{"formula": "Cu3Te2", "sg": "P4mm", "xc": "r2SCAN meta-GGA", "mass per unit volume [g/cm3]": 7.55, "energy relative to competing phases [meV/atom]": 39, "cohesive energy per atom [eV per atom]": 3.29, "DOS at E_F [per eV per atom]": 0.37}
{"formula": "Al2CS", "sg": "I-42d", "xc": "r2SCAN meta-GGA", "mass per unit volume [g/cm3]": 2.68, "energy relative to competing phases [meV/atom]": -21, "cohesive energy per atom [eV per atom]": 5.16}
{"formula": "ThTl3", "sg": "Pm-3m", "xc": "r2SCAN meta-GGA", "mass per unit volume [g/cm3]": 12.65, "energy relative to competing phases [meV/atom]": -59, "cohesive energy per atom [eV per atom]": 3.28, "DOS at E_F [per eV per atom]": 0.65, "experimental value": "density 13.11 g/cm³ (L12, 298 K, X-ray powder diffraction)"}
{"formula": "double perovskite Sr2ZnMoO6", "sg": "I4/m", "xc": "r2SCAN meta-GGA", "mass per unit volume [g/cm3]": 5.79, "energy relative to competing phases [meV/atom]": 2, "cohesive energy per atom [eV per atom]": 5.35}
{"formula": "Ag5Au2Al", "sg": "Pbam", "xc": "r2SCAN meta-GGA", "mass per unit volume [g/cm3]": 11.72, "energy relative to competing phases [meV/atom]": 32, "cohesive energy per atom [eV per atom]": 3.20, "DOS at E_F [per eV per atom]": 0.25}
{"formula": "CuCd2AlS4", "sg": "I-4", "xc": "r2SCAN meta-GGA", "mass per unit volume [g/cm3]": 4.27, "energy relative to competing phases [meV/atom]": 7, "cohesive energy per atom [eV per atom]": 3.56}
{"formula": "LiSc3O4", "sg": "I4/mmm", "xc": "r2SCAN+rVV10", "mass per unit volume [g/cm3]": 4.16, "energy relative to competing phases [meV/atom]": 20, "cohesive energy per atom [eV per atom]": 6.47, "DOS at E_F [per eV per atom]": 0.28}
{"formula": "CaLa2C", "sg": "P-3m1", "xc": "r2SCAN meta-GGA", "mass per unit volume [g/cm3]": 4.30, "cohesive energy per atom [eV per atom]": 4.53}
{"formula": "Fe64AgSi63", "sg": "Pm-3m", "xc": "DFT (PBEsol)", "mass per unit volume [g/cm3]": 6.91, "energy relative to competing phases [meV/atom]": 21, "DOS at E_F [per eV per atom]": 0.12}
{"formula": "Pt2Te3", "sg": "R-3m", "xc": "r2SCAN meta-GGA", "mass per unit volume [g/cm3]": 10.34, "energy relative to competing phases [meV/atom]": -3, "cohesive energy per atom [eV per atom]": 4.05, "DOS at E_F [per eV per atom]": 0.26}
{"formula": "Cs4SrSn3Se9", "sg": "R3", "xc": "r2SCAN+rVV10", "mass per unit volume [g/cm3]": 4.71, "energy relative to competing phases [meV/atom]": -14, "cohesive energy per atom [eV per atom]": 3.48}
{"formula": "Tl6PbI8", "sg": "R-3", "xc": "r2SCAN+rVV10", "mass per unit volume [g/cm3]": 6.49, "energy relative to competing phases [meV/atom]": 28, "cohesive energy per atom [eV per atom]": 2.60}